BaZnPb [P63/mmc], r2SCAN structure by LAK => product ρλ of resistivity and mean free path (constant mean free path, along a) 111 ×10⁻¹⁶ Ω m², product ρλ of resistivity and mean free path (constant mean free path, along c) 278 ×10⁻¹⁶ Ω m², product ρλ of resistivity and mean free path (constant mean free path, from the conductivity's mean over directions) 139 ×10⁻¹⁶ Ω m²
baddeleyite-type HfO2, Co atom occupying a Hf lattice site (Co_Hf), global-minimum configuration found for each charge state by HSE06 (remark: the supercell may bias an open shell's anisotropy; not checked against measurements) => change in formation energy at a hydrostatic volume change of -1.5% (charge -1, Fermi level at the valence band top) -33 meV, change in formation energy at a hydrostatic volume change of +1.5% (charge -1, Fermi level at the valence band top) 46 meV, change in formation energy at -2% biaxial strain in the (001) plane (charge -1, Fermi level at the valence band top) -131 meV, change in formation energy at +2% biaxial strain in the (001) plane (charge -1, Fermi level at the valence band top) 90 meV, change in formation energy at -1% strain under uniaxial stress along [100] (charge -1, Fermi level at the valence band top) 12 meV, change in formation energy at +1% strain under uniaxial stress along [100] (charge -1, Fermi level at the valence band top) -10 meV